First-principles data

crystal; space group; case; functional; remark; result; measured
cubic silver oxide(111) slab; -; 10.9 Å thin film; DFT (PBEsol); -; calculated energy gap 0.39 eV; bulk Ag2O (Pn-3m): band gap 1.2 eV (approximate value)
tetragonal YAgTe2(100) slab; P-42_1m; 10.4 Å thin film; DFT (PBEsol); -; γ_surf 0.53 J/m^2; -
trigonal SnSSe; P3m1; nanosheet, thickness 1 layer; PBE+D3(BJ); doubtful; valence band maximum below the vacuum level 6.30 eV; -
ScIn2AlO6; R3; -; DFT (PBE); -; "cell parameter a 5.328 Å; lattice parameter c 14.17 Å"; -